First-principles data

[DFT-HSE06] Si_C defect near the polar-face SiO₂/4H-SiC interface, 0.4 Å into 4H-SiC from interface 2 (C face, (000-1), 4H-SiC/SiO₂), site bonded to 4 Si (remark: one site in one model; one charge is only metastable; this method missed its lab check): Fermi level above the 4H-SiC VBM at which charge states 0 and -1 have equal formation energy = 4.70 eV, energy of the 4H-SiC CBM above the 0/-1 transition level = -1.56 eV, (0/-1) charge transition level above the VBM of amorphous SiO₂ = 7.05 eV, energy from the 0/-1 transition level up to the amorphous SiO₂ CBM = 0.42 eV